First-principles data

[r²SCAN] monoclinic ZrO2, C–Ga defect pair (CO–GaZr), charge +3, at a 3-fold site of O, C1 symmetry, local vibrational mode: the 2nd highest of 3 (remark: its lab check passed, but had no case like this): isotope shift of the harmonic wavenumber (¹³C in place of ¹²C at the defect's C) = -31.7 cm-1
[PBEsol] alpha-cristobalite SiO2 (101) surface carrying 4.9 × 10¹⁴ single silanols/cm², band of the umbrella of CH3 bonded to C (one mode per cell) at the reacting site after the step O-SiMe3* + ZnEt2 → O-ZnEt* + SiMe3Et (earlier: SiMe3(NMe2) binds at O-H and loses NMe2 as HNMe2), in-plane cell area of 1.6 nm² (remark: not checked against measurements; the product may have lower forms): infrared intensity (per cell, field normal to the surface) = 0.7 km/mol
[HSE06] Zn on Al's site near the interface of amorphous Al2O3 on amorphous InGa3Zn2O8, 5.2 Å into the amorphous Al2O3 from interface 1, at a site bonded to 6 O (remark: one site in one model; this method missed its lab check; includes rebonding): vertical level above valence band of amorphous InGa3Zn2O8 (charge 0 to -1) = 3.09 eV, relaxation energy after the vertical transition (charge 0 to -1) = 1.70 eV, mass-weighted displacement ΔQ between the charge states (0/-1) = 7.7 amu^½ Å
[r²SCAN] ZrC [Fm-3m, no. 225], Rh diffusion by exchange with a vacancy, substituting for Zr, as a complex with a vacant Zr site: Bader charge of Rh (in the lowest state) = -0.03 e, magnetic moment of Rh (in the lowest state) = 0 μB, relaxation volume (in the lowest state) = -7.9 Å³, shortest Rh-C distance (in the lowest state) = 2.14 Å
[r²SCAN] amorphous In-Ga-Zn oxide (In:Ga:Zn = 1:3:2), O atom (bonded to 3 Ga and 1 Zn; to 2 Ga and 1 Zn without the defect; 3.31 Å from the defect) at an O vacancy (charge 0; the missing O was bonded to 1 In and 2 Ga; nearest metals Ga at 1.8 Å, In at 1.8 Å, Ga at 2.8 Å, Ga at 3.3 Å and Zn at 3.3 Å) (remark: such values missed their lab check; a learned potential made the glass): quadrupole coupling C_Q of ¹⁷O = -3.52 MHz, field-gradient asymmetry η = 0.84
[harmonic transition-state theory on RPBE//rev-vdW-DF2] the reaction IrCp(CO)2* → Ir(cyclo[CCHCHCHCH])(CO)2* + H* on Ir(100) (remark: it probably has a faster way to split): log10 of the reaction probability per collision from the gas (300 °C) = 0.0
[CCSD(T)//ωB97X-D3(BJ)] the gas-phase dissociative ionization e⁻ + FeCl2(CO)2 → FeCl2(CO)⁺ + CO + 2 e⁻ (remark: not checked against measurements): thermochemical threshold energy at 0 K = 9.95 eV
[r²SCAN on HSE06 geometries] cubic Y2O3, Hf–O defect pair (Hf_Y–O_i), charge 0, spin 1/2, on the Y site with 6 O at a mean 2.28 Å, about C1 symmetry, nucleus: Y with 6 O at 2.25 to 2.30 Å, 4.15 Å from the atom with the most spin (remark: this charge is never the stable one; the isotropic part lacks core polarization): isotropic ⁸⁹Y hyperfine coupling a = -4.02 MHz, axial ⁸⁹Y hyperfine coupling b (A∥ = a + 2b) = -1.64 MHz
[r²SCAN+rVV10] hydroxylated bixbyite In2O3(111), with 3.4 bridging OH per nm², reaction O-H* + SnBr4 → O-SnBr3* + HBr (first ligand exchange), 1.78 nm² cell (remark: not checked against measurements): adsorption energy before reaction (negative if bound) = -1.84 eV, reaction energy (from the separated reactants to the separated products) = -0.09 eV, reaction energy (from the separated reactants to the separated products, at the best site found) = -0.43 eV, reaction energy (from the separated reactants to the adsorbed products, before desorption) = -0.62 eV, desorption energy of the gaseous product = 0.53 eV
[transition-state theory on RPBE with PBEsol's prefactor] a single W adatom on Rh(111) under 1.5% of biaxial tension (remark: not checked against measurements): rate per path of hopping in the easiest direction (25 °C) = 120000 s⁻¹, rate per path of hopping in the easiest direction (100 °C) = 3.6e+06 s⁻¹, rate per path of hopping in the easiest direction (250 °C) = 1.8e+08 s⁻¹, rate per path of hopping in the easiest direction (400 °C) = 1.5e+09 s⁻¹
[r²SCAN] Mo2C [Pbcn, no. 60], Ir solute, chemical-potential range limited by precipitation of the pure elements or by vacancies forming spontaneously, without other compounds as competing phases (remark: not checked against measurements; a lower, disordered structure isn't counted; this route is in doubt): equilibrium activation energy of diffusion as an interstitial, from its most stable site (Mo-rich) = 5.15 eV, equilibrium activation energy of diffusion as an interstitial, from its most stable site (C-rich) = 5.40 eV
[r²SCAN + T-matrix and Boltzmann transport] 4H-SiC, interstitial Ni (Ni_i), 4H polytype, Q = +1 e, 1 unpaired electron(s), no phonon scattering by free carriers, 1×10²⁰ cm⁻³ of the defect, at 300 K in the relaxation-time approximation (remark: this method missed its lab check on dopants that give free carriers; the defect's scattering is probably a little low; leaves out scattering by the defect's spin or reorientation; rough, as its electronic state depends on the k-points): phonon frequency (below which 50% of the heat is carried) = 2.4 THz, phonon mean free path (below which 50% of the heat is carried) = 860 nm